First-principles data

Q: What does r2SCAN give for Mn2In2O7 in Fd-3m?
A: The formation energy per atom is -2.0 eV/atom.

Q: What does r²SCAN+rVV10 give for CsDy2Ag3Te5 in Cmcm?
A: The density ρ is 6.97 g/cm3 and the ΔE vs. competing phases is -16 meV per atom.